## Nb₄NiSi in P4/mcc, no. 124, r2SCAN structure
r2SCAN + SOC + Boltzmann transport with a constant relaxation time results
remark: the same calculation in r2SCAN missed its lab check on Hall coefficients for a constant mean free path; so anisotropic that a polycrystal's value can lie far from the mean
weak-field ordinary Hall coefficient at 295 K with the magnetic field along the a axis: 1.88 ×10⁻¹⁰ m³/C
ordinary Hall coefficient R0 in the low-field limit (T = 295 K, H ∥ c, negative for electrons): 2.41 ×10⁻¹⁰ m³/C
direction-averaged ordinary low-field Hall coefficient RH at 295 K (negative for electrons): 2.06 ×10⁻¹⁰ m³/C

## stack of α-In2Se3 (fourfold side down), α-In2Se3 (fourfold side up) and α-In2Se3 (fourfold side down) (bottom to top) in AbBcA BaCcB CaAbC stacking, sites lettered from the bottom, anions in capitals
DFT (LDA) results
remark: not checked against measurements
lattice constant (fixed at the monolayer value): 3.982 Å
electrostatic potential difference (vacuum above minus vacuum below): -1242.0 mV
P_2D (out of plane, positive upward): -10.997 pC/m

## the aqueous cleavage of the Si-O bond of Si(OSiH3)F2-OSiH3 (a cluster model of SiO2) by H2O2 (keeping its O-O bond), 3 further explicit waters, etchant at 1 mol/L, associative path
r2SCAN-D4/SMD//B3LYP-D4 results
remark: this method missed its lab check; in ωB97M-V/SMD it lies below a neighboring minimum, so is no barrier from that side
G_rel of the Si–O bond-forming, H-transfer transition state TS1 (25 °C, zero at separated reactants): 39.3 kJ/mol

## dissociative electron capture by gaseous GaCl₃(AsH₃) to give GaCl₂(AsH₃) + Cl⁻
r2SCAN-D4//ωB97X-D3(BJ) results
remark: not checked against measurements
thermochemical threshold Eth(0 K): 0.66 eV

## gas-phase dissociation CH2=CMeCOOMe → CH3C(CH2)CO + OCH3, parent molecule: methyl methacrylate
CCSD(T)//ωB97X-D3(BJ) results
remark: not checked against measurements
bond dissociation energy (BDE) at 0 K: 4.23 eV

## reaction Ru(chd)(CO)2* → Ru(CO)2* + chd* on Ru(0001), chd: 1,3-cyclohexadiene
optB88-vdW//rev-vdW-DF2 results
remark: this method puts whole depositions too far uphill
reaction energy for separately adsorbed reactants and products: -0.04 eV

## initially bare Si(100), with buckled dimers (p(2×2)), then modified (added H: 13.5 per nm²), recoil ejection of SiH3 from the surface, kick along the outward normal to the group SiH3 as a whole, which has 1 Si-Si bond to the surface and whose Si lies 0.90 Å below the highest atom, 1.18 nm² cell at 0 K
DFT (r2SCAN) results
remark: this method missed its lab check on differences between elements' cohesive energies
unrelaxed binding energy of SiH₃ (cost of removal as a neutral unit, all atoms fixed): 2.94 eV

## isolated slab of 8 cation layers cleaved from bulk α-Al₂O₃ (corundum, R3̄c) along the (0001) plane, indexed on a 4.8 × 4.8 × 13.0 Å cell, with 1 × (O replaced by 2 F) on each face per 20 Å² cell
r2SCAN+rVV10 results
remark: not checked against measurements
effective CN in cation plane 1, numbered from the surface inward and averaged over both faces: 4.7
effective CN in cation plane 2, numbered from the surface inward and averaged over both faces: 5.8
effective CN in cation plane 3, numbered from the surface inward and averaged over both faces: 5.8
effective CN in cation plane 4, numbered from the surface inward and averaged over both faces: 5.8

## reaction N2H4* → 2 NH2* on Mo(110) precovered with 1.1 PhEt per nm², 1.75 nm² cell, PhEt: ethylbenzene
rev-vdW-DF2 results
N–N separation in the transition state of the bond undergoing scission: 1.76 Å
absolute value of the transition-state imaginary frequency, frozen slab: 567 cm-1
net adsorbate charge at the transition state from Bader analysis: -0.23 e
zero-point vibrational energy correction to the forward reaction barrier: -0.10 eV

## hcp Ru(112̄0) with a thin melt-quenched SiOCH overlayer, layer of 58 atoms per nm², mean of 2 samples, 80 Å² surface cell
LAK + Boltzmann transport results
remark: the same calculation in r2SCAN missed its lab check; a learned potential made the layer; some of the deposited atoms didn't stay
non-specularity 1 − p of electron scattering (0 if specular): 0.805
dρ/d(1/t) per surface in the thick-film limit, averaged over transport directions: 6.18 μΩ cm nm
excess resistivity × film thickness per surface, thick-film limit, for current flow along [0001]: 3.53 μΩ cm nm
excess resistivity × film thickness per surface, thick-film limit, for current flow along [11̄00]: 8.83 μΩ cm nm

## HfO2 on GaAs(110), model's only As atom bonded to three Ga in the GaAs in a stack
PBEsol on HSE06 geometries results
remark: atoms' shifts narrowly missed their lab check; one small model of the interface
initial-state As 3d binding-energy shift (relative to the mean line inside the GaAs): -0.21 eV

## MeSH adsorbed on bare NiSi(010), in the setting Pnma, whose b is the shortest axis, coverage 0.89 per nm², intact
vdW-DF2 results
remark: not checked against measurements; the thin slab distorts; the surface is metastable, as it has a lower form; at best metastable, as a reacted form is lower in r2SCAN+rVV10
adsorption energy E_ads (negative = exothermic): -0.52 eV

## gas-phase reaction SiHMe(OEt)2 → Si(OEt)2 + CH4
CCSD(T)//PBE0-D3(BJ) results
remark: the same calculation in ωB97M-V missed its lab check
ΔH^‡(298 K), single step: 355.1 kJ/mol

## a-InZnO (In:Zn = 1:1), 11 O atoms (those within 4 Å of the defect) at an O vacancy (charge +2; the missing O was bonded to 3 In and 1 Zn; nearest metals In at 2.1 Å, Zn at 2.5 Å, In at 2.6 Å, In at 2.6 Å and In at 3.5 Å)
DFT (r2SCAN) results
remark: not checked against measurements; a learned potential made the glass; includes a lasting rearrangement of the glass; without the cell's charged background, about 0.2 eV higher per unit of positive charge
mean O 1s ΔBE (initial state, same atoms, defective minus defect-free): -0.25 eV

## Rh(111) under a methylated silica monolayer that faces it with 2 methyl groups and 2 hydroxyl groups per Si8O12 cell, a model of a low-k dielectric
r2SCAN+rVV10 results
remark: not checked against measurements; an idealized interface; one of the cells came out magnetic
interfacial adhesion energy: 0.31 J/m²

## zincite (ZnO), Cu–H complex (Cu_Zn–Hᵢ), charge 0, Cs symmetry, local vibrational mode: the 3rd highest of 4, a bend or wag of H across its bond to O
PBEsol at r2SCAN's lattice results
mode frequency (harmonic): 762 cm-1